First-principles data

crystal & system & method & remark & ionization energy [eV] \\
\hline
Sc$_2$Se$_2$Te & isolated sheet & HSE & doubtful & 5.70 \\
VS2 & sheet, on the lattice of VSe2 & GGA-PBE & - & 5.66 \\
MoSTe & isolated sheet & GGA-PBEsol & doubtful & 5.91 \\
ZrSSe & isolated sheet & GGA-PBEsol & doubtful & 5.75 \\